DFT results

formula, case, method, Pt(5d) character of the attached electron's orbital at the anion's equilibrium geometry [%], I(5p) character of the attached electron's orbital at the anion's equilibrium geometry [%], "r_rms (added-electron orbital, anion at its optimized geometry) [Å]"
gaseous PtI2, name: platinum diiodide, ωB97M-V//ωB97X-D3(BJ), 61, 38, 2.1